Calculations on MnS₂Zn (space group No. 156) (without spin polarization) with r2SCAN yield an average volume per atom of 17.5 Å³ per atom.
Calculations on Co₃Fe₃MnPt (space group No. 99) with LDA (remark: not the ground state; doubtful) yield an orbital moment of the most magnetic element of 0.081 μ_B and a Hill-averaged Poisson ratio of 0.227.
With r2SCAN, we obtain for Cd₅HgSSe₅ (space group No. 146) an electron band mass of 0.08 m_0.
Calculations on Se₂TeZn₃ (space group No. 119) ([100] axis strained uniaxially by +3%) with LAK yield a threshold energy for strong absorption (10 per micrometer) of 3.050 eV, a reflectance (589 nm) of 22.80 %, a RI at 589 nm of 2.816, an imaginary part of the refractive index at 589 nm of 0.168, a RI at 193 nm of 1.794 and an imaginary part of the refractive index at 193 nm of 2.028.